crystal	symmetry	case	theory	remark	result
NiAs-type IrSn	P63/mmc	+1.5% biaxial strain in the (11-20) plane, other dimensions held	DFT (LDA)	-	DOS within ~0.2 eV of E_F 0.407 states/eV per atom; average v_F 7.494 10⁵ m/s; E(ε) − E(0) 10.76 meV per atom; mean biaxial stress (tension positive) 5.828 GPa
AgPt7	R-3m	at 2.5 GPa	DFT (r2SCAN)	-	DOS within ~0.2 eV of E_F 1.470 states/eV per atom
ZrTaFe7	Cm	-	DFT (r2SCAN)	-	DOS within ~0.2 eV of E_F 0.599 states/eV per atom; spin polarization around the Fermi energy -20.91 %; largest local magnetic moment (spin contribution) 2.458 μ_B
TaMoN	P4/nmm	at 3 GPa	rev-vdW-DF2	-	DOS within ~0.2 eV of E_F 0.267 states/eV per atom
SrZrSb	I4/mmm	+1.2% biaxial strain in the (001) plane	LDA (VWN)	-	DOS within ~0.2 eV of E_F 1.028 states/eV per atom
InFeIr2	Fm-3m	on the lattice of MgFeIr2	SOGGA	-	DOS within ~0.2 eV of E_F 0.809 states/eV per atom; average v_F 2.266 10⁵ m/s; spin polarization around the Fermi energy -77.34 %; largest local magnetic moment (spin contribution) 3.052 μ_B
BaRhTeO6	P312	-	DFT-PBEsol	doubtful: the average over energy may be far from the value at the Fermi level itself, and can even change the other way	DOS within ~0.2 eV of E_F 0.564 states/eV per atom
Ni4Ag	I4/m	-	DFT (r2SCAN)	-	DOS within ~0.2 eV of E_F 1.065 states/eV per atom; spin polarization around the Fermi energy -71.47 %; largest local magnetic moment (spin contribution) 0.706 μ_B
TiIrGe	P-6m2	-	OFR2	-	DOS within ~0.2 eV of E_F 0.671 states/eV per atom; average v_F 4.211 10⁵ m/s
CsCl-type TiRu	-	-1% uniaxial strain along [111]	DFT-PBEsol	-	DOS within ~0.2 eV of E_F 0.262 states/eV per atom; average v_F 6.931 10⁵ m/s; E(ε) − E(0) 1.184 meV per atom; σ (uniaxial, tension positive) -2.534 GPa
Co2Cu2NiAg	Amm2	-	DFT (r2SCAN)	-	DOS within ~0.2 eV of E_F 0.627 states/eV per atom; spin polarization around the Fermi energy -57.13 %; largest local magnetic moment (spin contribution) 1.933 μ_B
A15 Mo3Pt	-	-	DFT-PBEsol	-	DOS within ~0.2 eV of E_F 1.025 states/eV per atom
Pt	R-3m	-	OFR2	-	DOS within ~0.2 eV of E_F 1.801 states/eV per atom; average v_F 3.584 10⁵ m/s
LaZnAl	P63mc	on the lattice of LaZnIn	hybrid DFT (HSE06)	-	DOS within ~0.2 eV of E_F 0.104 states/eV per atom
Ti2Ta2Nb2C3	C2/m	+1.5% biaxial strain in the (001) plane	rev-vdW-DF2	-	DOS within ~0.2 eV of E_F 0.597 states/eV per atom; E(ε) − E(0) 7.715 meV per atom; mean biaxial stress (tension positive) 5.434 GPa
Cd3SnMgSe5	R3m	-	WC	-	DOS within ~0.2 eV of E_F 0.084 states/eV per atom